First-principles data

At the PET-OMat-S (machine-learned potential) level, the (010) surface of Tl5Cl3Br2 [C2/m, No. 12] (film 4.4 angstroms in thickness) shows a surface energy per unit area of 0.07 J/m². At the HSE06 level, Co2Pd5AuNi6 [C2, No. 5] (remark: doubtful: it includes the strain energy of another functional's geometry) shows an E_mix (ref. CoPd3Ni3 and CoAu3Ni3, both Imm2) of -18.35 meV atom⁻¹. According to r²SCAN, an Al dopant on a Mg site (AlMg) in Ca4MgAu [F-43m, No. 216] (site fraction 1/4) has a cell length a of 14.52 Å, a doped-site bond distance d_avg, averaged over the 12 nearest neighbours of 3.453 Å and a lattice volume change on a per-atom basis of -2.292 %. At the r2SCAN+SOC level, the (100) surface of Ag2CuSbSe4 [I-42m] (14.3 Å film) shows a calculated bandgap energy of 0.00 eV.